We ran r2SCAN+rVV10//rev-vdW-DF2 on the elementary step CH3CH2CH* → CH3CH2C* + H* on the Al/Cu-terminated θ-CuAl2(101) surface (remark: the same calculation in rev-vdW-DF2 missed its lab check) and found that its Ea from the adsorbed reactant is 1.11 eV.

When the reaction Ru(acac)* → Ru(CH3C(O)CHC(CH2)O)* + H* on Ru(10-11) (acac: acetylacetonate) is calculated with rev-vdW-DF2 (remark: this method missed its lab check; close to its periodic image, so may depend on the cell's size), the Ea from the adsorbed reactant is 0.20 eV.

We ran r2SCAN+rVV10//rev-vdW-DF2 on bond scission in adsorbed CH3N(CH3)CH2C(CH2)O yielding CH3N(CH3)CHC(CH2)O* + H* on the Ni/Si termination of NiSi(010) (Miller indices for b < a < c) (remark: the same calculation in rev-vdW-DF2 missed its lab check) and found that its Ea from the adsorbed reactant is 0.80 eV.

We ran RPBE//rev-vdW-DF2 on the surface reaction SiCl2F2(a) → SiClF2(a) + Cl(a) on the Si termination of HfSi(210) (unit cell axes b < c < a) (remark: DFT didn't follow the whole path; the reactant is unbound in this method, so this means little) and found that its Ea from the adsorbed reactant is 0.44 eV.